DFT results

Calculations on Vac$_{\mathrm{Sr}}^{0}$ in Au$_2$CaSr$_2$ (P4/mbm) (supercell of 40 atoms) with HISS yield a DOS within ~0.4 eV of E$_F$ of 0.487 states/eV per atom.
With DFT-r2SCAN, we obtain for W$_7$TiO$_{16}$ (P1) a DOS within ~0.4 eV of E$_F$ of 0.274 states/eV per atom.
Calculations on CuSnSb (P3m1) with r²SCAN-L yield a DOS within ~0.4 eV of E$_F$ of 0.422 states/eV per atom.
Calculations on W$_{13}$Nb$_2$Ta (Amm2) with DFT-r2SCAN yield a DOS within ~0.4 eV of E$_F$ of 0.377 states/eV per atom and a ΔE$_{mix}$ vs. Amm2 Ta$_3$W$_{13}$ and Amm2 Nb$_3$W$_{13}$ of 1.716 meV atom⁻¹.
With HSEsol, we obtain for ordered SrAg$_2$Sn$_{0.5}$Ge$_{1.5}$ (P$\bar{4}$m2) a DOS within ~0.4 eV of E$_F$ of 0.357 states/eV per atom.
With DFT-r2SCAN, we obtain for Y8GaSe4S3 (R-3m) a DOS within ~0.4 eV of E$_F$ of 0.342 states/eV per atom.
With DFT-HSE06, we obtain for Ni$_5$Pt$_4$Ir (P4/mmm) a DOS within ~0.4 eV of E$_F$ of 0.406 states/eV per atom, a near-E$_F$ spin polarization of -34.11 % and a highest spin moment of any atom of 1.311 Bohr magnetons.
With DFT-HSE06, we obtain for Mo$_{\mathrm{Ti}}$ in NiCo$_3$Ti$_2$ (R$\bar{3}$m) (substitution level 1/8) (remark: doubtful: the cells may be in different spin or electronic states, so their differences needn't come from the stated change) a DOS within ~0.4 eV of E$_F$ of 0.504 states/eV per atom.
Calculations on Ti$_{\mathrm{Hf}}$ in Al$_2$CoHf (P4/mmm) (substitution level 1/8) with HSE12s yield a DOS within ~0.4 eV of E$_F$ of 0.346 states/eV per atom, a near-E$_F$ spin polarization of -14.21 % and a highest spin moment of any atom of 1.875 Bohr magnetons.
With r²SCAN+SOC, we obtain for Hf$_{\mathrm{Ca}}$ in AuCaBa$_3$ (R$\bar{3}$m) (substitution level 1/7) a DOS within ~0.4 eV of E$_F$ of 1.351 states/eV per atom.
With HSEsol, we obtain for Ga substituting for Si (site 6 of 9) in Sn2Si9C (P3m1) (1 in 27) a DOS within ~0.4 eV of E$_F$ of 0.058 states/eV per atom.
With rev-vdW-DF2, we obtain for Vac$_{\mathrm{Hf}}^{0}$ (site 3 of 3) in TiHf$_5$N$_6$ (P2/m) (supercell of 24 atoms) a DOS within ~0.4 eV of E$_F$ of 0.298 states/eV per atom.